DFT results

compound & symmetry & method & result \\
\hline
LaIr$_{6}$Sn$_{4}$ & P-6m2 & r2SCAN meta-GGA & reflectivity for light of wavelength 450 nm 49 %; reflectivity for light of wavelength 550 nm 51 %; reflectivity for light of wavelength 633 nm 53 %; reflectivity for light of wavelength 650 nm 53 % \\
Yb$_{3}$Ir$_{4}$Ge$_{13}$ & Pm-3n & r2SCAN meta-GGA & number of electrons in occupied 5d states per Yb atom 2.1; mean energy of the filled ytterbium 5d states measured from the Fermi level -4.88 eV; number of electrons in occupied 4f states per Yb atom 13.7; mean energy of the filled ytterbium 4f states measured from the Fermi level -0.44 eV; number of electrons in occupied 5d states per Ir atom 8.0; mean energy of the filled iridium 5d states measured from the Fermi level -3.62 eV \\
Cm$_{3}$CoAl$_{3}$Ge$_{2}$ & P-62m & r2SCAN meta-GGA & average imaginary part of the interband relative permittivity (800–2500 nm) 17 \\
SmHoCl$_{3}$ & C2/m & r2SCAN+rVV10 & electron DOS mass m$_{de}$ 4.0 m₀; N$_{C}$ (300 K) 2e+20 cm^-3; energy separation between the two lowest conduction bands 0.05 eV; m$_{h}$ 2.2 m₀; hole density-of-states effective mass 5.3 m₀; hole effective density of states (Nv) at 300 K 3.1e+20 cm^-3 \\